First-principles data

Within HSE06 on r2SCAN geometries, a Zn atom (bonded to 5 O at 1.95 to 2.22 Å) in amorphous phase of In-Ga-Zn-O with 1:1:4 cation stoichiometry (pristine structure from quench run 2) (remark: such values missed their lab check; a learned potential made the glass) is found to have a quadrupole coupling C_Q of ⁶⁷Zn of -11.5 MHz.
Within LAK on r2SCAN geometries, a Zn atom (bonded to 5 O; to 4 O without the defect; 3.94 Å from the defect) at interstitial H (charge -1; as a hydroxyl; nearest metals In at 2.6 Å, In at 2.6 Å, Ga at 2.7 Å, Ga at 2.8 Å and In at 2.8 Å) in amorphous InGaZnO4 with a low mass density of 5.24 g cm⁻³ (remark: such values missed their lab check; a learned potential made the glass; metals trap two of the electrons, and in HSE06 such forms are almost never as stable as charge +1) is found to have a quadrupole coupling C_Q of ⁶⁷Zn of 32.3 MHz.
Within LAK on r2SCAN geometries, a Zn atom (bonded to 4 O; 2.66 Å from the defect) at interstitial H (charge +1; as a hydroxyl; nearest metals Zn at 2.5 Å, In at 2.5 Å, Zn at 2.7 Å, In at 2.8 Å and Ga at 3.5 Å) in amorphous In-Ga-Zn oxide (In:Ga:Zn = 3:1:2) (remark: such values missed their lab check; a learned potential made the glass; includes a lasting rearrangement of the glass) is found to have a quadrupole coupling C_Q of ⁶⁷Zn of -18.7 MHz.
Within LAK on r2SCAN geometries, a Zn atom (bonded to 5 O; to 4 O without the defect; 3.96 Å from the defect) at interstitial H (charge -1; as H on metal; nearest metals In at 2.0 Å, In at 2.1 Å, In at 2.3 Å, Zn at 2.8 Å and Ga at 3.4 Å) in amorphous In-Ga-Zn oxide (In:Ga:Zn = 5:1:3) (remark: such values missed their lab check; a learned potential made the glass; usually not the lowest form at this charge) is found to have a quadrupole coupling C_Q of ⁶⁷Zn of -11.1 MHz.
Within HSE06 on r2SCAN geometries, a Zn atom (bonded to 5 O; to 4 O without the defect; 2.99 Å from the defect) at an O vacancy holding one H (charge -1; as H on metal; the missing O was bonded to 2 In, 1 Ga and 1 Zn; nearest metals In at 2.1 Å, Zn at 2.1 Å, Ga at 2.1 Å, In at 2.2 Å and Zn at 3.3 Å) in amorphous phase of In-Ga-Zn-O with 2:1:3 cation stoichiometry (remark: such values missed their lab check; a learned potential made the glass; metals trap two of the electrons, and in HSE06 such forms are almost never as stable as charge +1; includes a lasting rearrangement of the glass) is found to have a quadrupole coupling C_Q of ⁶⁷Zn of -23.5 MHz.
Within HSE06 on r2SCAN geometries, a Zn atom (with a share of the trapped electrons; neighbours O at 2.02, 2.03 and 2.47 Å; nearest metal Zn at 2.41 Å; 2.78 Å from the defect) at interstitial H (charge -1; as a hydroxyl; nearest metals Ga at 2.5 Å, Ga at 2.5 Å, Zn at 2.5 Å, Zn at 2.6 Å and Zn at 2.8 Å) in a-Ga-Zn-O (cation ratio Ga:Zn = 1:1) (remark: such values missed their lab check; a learned potential made the glass; metals trap two of the electrons, and in HSE06 such forms are almost never as stable as charge +1; the sign means little, as η is near 1) is found to have a quadrupole coupling C_Q of ⁶⁷Zn of -34.1 MHz and a field-gradient asymmetry η of 0.89.
A Zn atom (bonded to 4 O at 1.91 to 1.99 Å) in amorphous phase of In-Ga-Zn-O with 1:1:2 cation stoichiometry (pristine structure from quench run 1) was studied in r2SCAN with semicore states (remark: such values missed their lab check; a learned potential made the glass), where its quadrupole coupling C_Q of ⁶⁷Zn equals 24.1 MHz.
Within r2SCAN with semicore states, a Zn atom (bonded to 4 O at 1.88 to 2.23 Å) in a-Ga-Zn-O (cation ratio Ga:Zn = 1:5) (pristine structure from quench run 2) (remark: such values missed their lab check; a learned potential made the glass) is found to have a quadrupole coupling C_Q of ⁶⁷Zn of -31.5 MHz.
A Zn atom (bonded to 4 O at 1.95 to 2.00 Å) (the lower in coupling of 2 such) in a-In-Zn-O (cation ratio In:Zn = 1:5) (pristine structure from quench run 1) was studied in HSE06 on r2SCAN geometries (remark: such values missed their lab check; a learned potential made the glass), where its quadrupole coupling C_Q of ⁶⁷Zn equals 6.1 MHz.
A Zn atom (bonded to 4 O at 1.93 to 2.19 Å) in amorphous Ga-Zn oxide (Ga:Zn = 1:2) (defect-free, quenched sample 2) was studied in LAK on r2SCAN geometries (remark: such values missed their lab check; a learned potential made the glass), where its quadrupole coupling C_Q of ⁶⁷Zn equals 20.8 MHz.
A Zn atom (bonded to 4 O; 3.06 Å from the defect) at an O vacancy (charge 0; the missing O was bonded to 2 In and 1 Zn; nearest metals Zn at 1.6 Å, In at 1.9 Å, In at 2.3 Å, Zn at 2.7 Å and Zn at 3.1 Å) in a-In-Zn-O (cation ratio In:Zn = 1:3) was studied in r²SCAN (remark: such values missed their lab check; a learned potential made the glass; it may ionize in a larger cell), where its quadrupole coupling C_Q of ⁶⁷Zn equals -27.2 MHz and its field-gradient asymmetry η equals 0.48.
Within HSE06 on r2SCAN geometries, a Zn atom (bonded to 4 O at 1.89 to 2.04 Å) in amorphous phase of In-Ga-Zn-O with 10:1:1 cation stoichiometry (pristine structure from quench run 4) (remark: such values missed their lab check; a learned potential made the glass) is found to have a quadrupole coupling C_Q of ⁶⁷Zn of -19.6 MHz.
Within HSE06 on r2SCAN geometries, a Zn atom (bonded to 4 O; 3.79 Å from the defect) at interstitial H (charge -1; as H on metal; nearest metals In at 2.1 Å, In at 2.2 Å, In at 2.2 Å, In at 2.9 Å and Zn at 2.9 Å) in amorphous phase of In-Ga-Zn-O with 5:1:6 cation stoichiometry (remark: such values missed their lab check; a learned potential made the glass; usually not the lowest form at this charge) is found to have a quadrupole coupling C_Q of ⁶⁷Zn of 17.1 MHz.
Within HSE06 on r2SCAN geometries, a Zn atom (neighbours O at 1.88, 1.99, 2.05 and 2.10 Å; nearest metal Ga at 2.92 Å; 3.76 Å from the defect) at interstitial H (charge +1; as a hydroxyl; nearest metals Ga at 2.4 Å, Ga at 2.4 Å, Ga at 2.7 Å, Ga at 2.8 Å and Ga at 3.2 Å) in amorphous phase of In-Ga-Zn-O with 1:2:1 cation stoichiometry (remark: such values missed their lab check; a learned potential made the glass; includes a lasting rearrangement of the glass) is found to have a quadrupole coupling C_Q of ⁶⁷Zn of -23.5 MHz and a field-gradient asymmetry η of 0.78.
Within HSE06 on r2SCAN geometries, a Zn atom (bonded to 4 O; 2.18 Å from the defect) at interstitial H (charge -1; as a hydroxyl; nearest metals Zn at 2.2 Å, In at 2.6 Å, Zn at 2.9 Å, In at 3.1 Å and In at 3.1 Å) in amorphous In-Zn oxide (In:Zn = 2:1) (remark: such values missed their lab check; a learned potential made the glass; the structure isn't a minimum in HSE06; it may ionize in a larger cell; metals trap two of the electrons, and in HSE06 such forms are almost never as stable as charge +1; includes a lasting rearrangement of the glass) is found to have a quadrupole coupling C_Q of ⁶⁷Zn of 31.7 MHz.
Within r²SCAN, a Zn atom (bonded to 4 O; 3.27 Å from the defect) at an O vacancy holding one H (charge +1; as H on metal; the missing O was bonded to 1 In and 2 Ga; nearest metals In at 1.9 Å, Ga at 2.4 Å, Ga at 2.7 Å, Zn at 3.2 Å and Zn at 3.3 Å) in amorphous phase of In-Ga-Zn-O with 2:1:1 cation stoichiometry (remark: such values missed their lab check; a learned potential made the glass) is found to have a quadrupole coupling C_Q of ⁶⁷Zn of -32.5 MHz and a field-gradient asymmetry η of 0.83.